Crystal	System	Theory	Remark	Binding energy of the F 1s photoemission line (zero at the Fermi level, calibrated using one measured line) [eV]
Ir(111) with one fcc-bound O atom per four top-layer Ir atoms (2×2 periodicity)	F atom (in F2S; bonded to S; one of 2 alike) of reacted SF4 (split into F2OS (with O from the slab, on Ir) and 2 × F (on Ir)), surface concentration Γ = 0.98 nm⁻²	PBEsol ΔSCF on r2SCAN+rVV10 geometries	its lab check passed, but had no case like this; other products may be lower	685.84